Simulation summary

[hybrid DFT (HSE06)] YCuO3 in Pnma, (100) surface, ending in 2 O over Y, from the bulk band edges: CBM depth below vacuum = 5.30 eV
[r2SCAN+rVV10] Ca2ScGaTe5 (010) in #36, terminated by Te over Te: calculated surface gap = 0.41 eV
[DFT (r2SCAN)] Sr(SCN)2 in C2/c: E_form = -0.56 eV/atom
[DFT (r2SCAN)] ScFe2Si2 (110) in #57, terminated by Si over Fe: sphere-integrated magnetisation of the outermost iron atoms = 2.12 μ_B
[hybrid DFT (HSE06)] Na3HoCl6 (010) in #14, terminated by Cl over Cl, from the bulk band edges (remark: 4f levels left out): valence band maximum below the vacuum level = 8.62 eV
[hybrid DFT (HSE06)] InPS4 (112) in #82, terminated by S over InP, from the bulk band edges: valence band maximum below the vacuum level = 6.90 eV
[hybrid DFT (HSE06)] Sr2PtIrO6 (110) in #12, terminated by O over Sr, from the bulk band edges: valence band maximum below the vacuum level = 5.69 eV
[DFT (r2SCAN)] CaCuO2 in #65, neutral vacant O site (VO), 4h position, fractional coordinates 0.25, 0, 0.5, under oxygen-rich conditions (remark: Another defect let the crystal relax to a form that is 9 meV per atom lower, so the crystal is unstable at 0 K, and these numbers are for the undistorted form): formation energy = 2.58 eV